* Cu<sub>5</sub>Co<sub>9</sub> [#156]: PET-OMat-S (machine-learned potential) (remark: without LO-TO splitting) top zone-centre optical mode 296 1/cm
* ordered Zr<sub>0.2</sub>Ti<sub>0.8</sub>N [#166]: PET-OMat-S (machine-learned potential) (remark: without LO-TO splitting) top zone-centre optical mode 570 1/cm
* AlBNAs [#187], fixed AlBNP cell: PBE+D3(BJ) (remark: without LO-TO splitting) top zone-centre optical mode 1062 1/cm
* B<sub>2</sub>NP [#160]: PET-OMat-S (machine-learned potential) (remark: without LO-TO splitting) top zone-centre optical mode 987 1/cm
* B11 TiAg [P4/nmm], +0.75% uniaxial strain along [100]: DFT (PBEsol) (remark: without LO-TO splitting) top zone-centre optical mode 301 1/cm
* ordered Hf<sub>0.25</sub>Zr<sub>0.5</sub>Ti<sub>0.25</sub>O<sub>2</sub> [#121], under biaxial strain of -2% in the (110) plane: DFT (r2SCAN) (remark: without LO-TO splitting) top zone-centre optical mode 758 1/cm
* ordered Mg<sub>0.75</sub>Zn<sub>0.25</sub>O [#25]: DFT (PBEsol) (remark: without LO-TO splitting) top zone-centre optical mode 549 1/cm
* Ge<sub>3</sub>Sb<sub>4</sub> [#176]: DFT-LDA (remark: without LO-TO splitting) top zone-centre optical mode 218 1/cm
* InAlO<sub>3</sub> [#148]: SevenNet-0 (machine-learned potential) (remark: without LO-TO splitting) top zone-centre optical mode 642 1/cm
* delta1-MoN: PET-MAD-S 1.6 (machine-learned potential) (remark: without LO-TO splitting) top zone-centre optical mode 390 1/cm
* δ′-NbN: DFT (r2SCAN) (remark: without LO-TO splitting) top zone-centre optical mode 664 1/cm
* TaSiGe<sub>2</sub> [#115]: DFT (PBEsol) (remark: without LO-TO splitting) top zone-centre optical mode 325 1/cm
* α-Ti, under biaxial strain of +1.5% in the (0001) plane: GFN1-xTB (tight binding) (remark: without LO-TO splitting) top zone-centre optical mode 305 1/cm
* TiMoHf2 [Fm-3m]: DFT (PBE) (remark: doubtful; without LO-TO splitting) top zone-centre optical mode 190 1/cm
* MoTiS<sub>3</sub>Se [#156]: GFN1-xTB (tight binding) (remark: doubtful: it relaxed to a cell whose proportions differ from the given one's by over 8%; without LO-TO splitting) top zone-centre optical mode 388 1/cm
* Mg2CdZn2Se5 [Imm2]: MACE-MPA-0 (machine-learned potential) (remark: without LO-TO splitting) top zone-centre optical mode 300 1/cm